AM05 predicts that Hf3TiRh4As4 (space group P-43m, #215) has a calculated band gap of 0.80 eV. HSE06 hybrid DFT gives CoRhAs2 (space group Pmn21, #31) a longitudinal speed of sound in a polycrystal of 5.496 km/s, a transverse speed of sound in a polycrystal of 2.886 km/s and an elastic Debye temperature of 397.3 K. DFT (PBEsol) predicts that Sn4Zn2S3Se3 (space group P3m1, #156) has a calculated smallest direct gap of 0.695 eV. HSE03 predicts that Ba2As (space group I4/mmm, #139) ((100) biaxial strain, ε = +1.5%) has a density of states within about 0.2 eV of the Fermi level of 0.421 states/eV per atom, an energy relative to the unstrained cell of 3.525 meV/atom and a mean in-plane stress, positive in tension of 1.029 GPa.